First-principles data

* NbTe2I2 in P-1, No. 2: r2SCAN+rVV10 mean atomic volume 33.5 Å³/atom
* NbMoC in P3m1, No. 156: r2SCAN meta-GGA net spin moment 0.00 μB/atom
* GdGe26Si26P in R3m, No. 160: r2SCAN meta-GGA mean atomic volume 21.6 Å³/atom
* NaInSe2 in R-3m, No. 166: HSE06 hybrid DFT calculated VBM–CBM gap 1.84 eV
* Zr3N4 in Pnma, (100) surface: r2SCAN meta-GGA IP 5.69 eV
* Zn4AsS2Cl in I-4, No. 82: HSE06 hybrid DFT calculated VBM–CBM gap 2.56 eV
* La2NF in R-3m, (0001) surface: RPBE (remark: on the La side of (0001), next to La) ΔE‡(N2* dissociation, RPBE) 1.20 eV, N2 dissociation TS energy (RPBE) -0.06 eV, DFT-RPBE energy of side-by-side N2 dissociation products -1.75 eV
* Zn20Si20AsN39 in P1, No. 1: r2SCAN meta-GGA G 122 GPa, elastic modulus 305 GPa
* Li2FeO2 in Immm, No. 71: r2SCAN+U theoretical density 3.30 g cm⁻³, energy relative to competing phases 9 meV atom⁻¹
* Pb2Ge(SeO3)4 in P21/c: r2SCAN meta-GGA mean atomic volume 14.7 Å³/atom
* BiScTeO6 in P-31c, (0001) surface: r2SCAN meta-GGA (remark: may be polar) surface energy σ 1.90 J/m²
* Mg2CdAs2 in P6_3mc, No. 186, without spin polarization: r2SCAN meta-GGA theoretical density 4.23 g cm⁻³, cohesive energy 2.60 eV atom⁻¹
* MgFeO2 in P2_1/c, No. 14: r2SCAN+U bulk modulus B 168 GPa
* chalcopyrite CuBSe2 in I-42d, No. 122, (110) face: r2SCAN meta-GGA IP 5.28 eV
* InGaAl2P4 in Pmn2_1, No. 31, start: r²SCAN: G₀W₀@r2SCAN G0W0-corrected r2SCAN minimum direct band gap 2.69 eV, G₀W₀/r²SCAN gap difference Eg(direct) − Eg(fundamental) 0.25 eV
* NaBiS2 in I4_1/amd, No. 141: r2SCAN+rVV10 formation enthalpy -0.87 eV atom⁻¹